DFT results

gas-phase reaction Hf(NiPr2)4 → Hf(NHiPr)(NiPr2)3 + propene by ωB97M(2)//PBE0-D3(BJ) (remark: not checked against measurements) → ΔH‡_298K for a single step 274.7 kJ mol⁻¹
the gas-phase reaction CoCp2 + SiH(NH2)3 → CoHCp + Si(NH2)3(cyclo[CHCHCHCHCH]), second reactant: a molecular model of a hydride on nitride; surface modeled: silicon nitride by ωB97M-V//ωB97X-D3(BJ) (remark: not checked against measurements; the saddle lies below the separated products; another of the model's groups binds in the highest saddle, which may lie too low) → enthalpy of activation at 298 K relative to the separated reactants on the quartet path 91.6 kJ mol⁻¹
gas-phase reaction ZrCl3(NHEt) → ZrCl3(NH2) + C2H4 by r²SCAN-D4//PBE0-D3(BJ) (remark: not checked against measurements) → ΔH‡_298K for a single step 285.0 kJ mol⁻¹
reaction of AlH(CH₃)₂ with CH₃OH to form Al(CH₃O)(CH₃)₂ and H₂ in the gas phase by r²SCAN-D4//ωB97X-D3(BJ) (remark: the same calculation in ωB97M-V missed its lab check on activation energies) → Δ‡H at 298 K (singlet PES, referenced to separated reactants) -55.4 kJ mol⁻¹